DFT results

Compound, System, Functional, Remark, Stable charge state at the VBM of amorphous ZrO2 [e], "Equilibrium defect charge in the n-type limit, EF = EC of amorphous ZrO2 [e]"
an O vacancy with added H near the interface of amorphous ZrO2 on amorphous Al2O3, 0.9 Å into the amorphous Al2O3 from interface 1, TASK, one site in one model; shallow levels aren't counted; the passivant doesn't stay bonded at the defect; a nearby site is lower; a lower state of another sort isn't counted; includes a wider rearrangement of the stack; its depth differs with its charge, 3, 0.00